Calculated properties

| Compound | Space group | Case | Method | Remark | Result | observed |
|---|---|---|---|---|---|---|
| MgIn8 | I4/mmm, tetragonal | - | HSE06 | doubtful | DOS near E_F (about ±0.4 eV) 0.418 states/eV per atom | - |
| Hf3Zr3Co4Si6 | Amm2 | - | r2SCAN | - | DOS near E_F (about ±0.4 eV) 0.696 states/eV per atom | - |
| La3FeGa3Ge2 | P31m, trigonal | - | BEEF-vdW | - | DOS near E_F (about ±0.4 eV) 0.558 states/eV per atom | - |
| WNiRu3 | Cm | - | PBEsol | - | computed VBM–CBM gap 0.00 eV | - |
| chalcopyrite CuGaSe2 | I-42d, tetragonal | Mo_Ga, 1 of 8 replaced | HSE06 | - | computed largest spacing between adjacent energy levels near the Fermi level 0.940 eV; computed E_gap (HOMO-LUMO) 0.940 eV; total spin magnetic moment of the cell 1 μB; largest local magnetic moment (spin contribution) 0.838 μB | undoped CuGaSe2 (chalcopyrite, I-42d): band gap = 1.68 eV |
| Cs2InCrBr6 | Fm-3m, cubic | neutral O_i, calculated in a cell of 30 atoms | r2SCAN | not the ground state | total spin magnetic moment of the cell 11 μB | - |
| Ag2HgSiSe2Te2 | C2, monoclinic | Al_Hg, 1 of 4 replaced | HSE06 | - | computed largest spacing between adjacent energy levels near the Fermi level 0.476 eV; computed E_gap (HOMO-LUMO) 0.000 eV | - |
| La3PtCu | C2/m, monoclinic | - | PET-OMAD-S (machine-learned potential) | - | formation energy from the elements -0.55 eV per atom | - |
| Au8Cu7Mo | I4/mmm | middle pair | EAM (force field) | - | pair binding energy (negative = bound) 0.032 eV | - |
| monoclinic LaVO4 | - | In_V, 1 of 4 replaced | HSE06 | - | substitution energy 9.16 eV | - |
| TaW | P-1 | neutral W vacancy (site 4 of 4), 32-atom cell, W-rich | SG4 | doubtful: it includes the strain energy of another functional's geometry | formation enthalpy 4.77 eV | - |
| CaAl2Te4 (100) | I422, tetragonal | d_slab = 12.0 Å | sX-LDA | - | computed VBM–CBM gap 2.03 eV | - |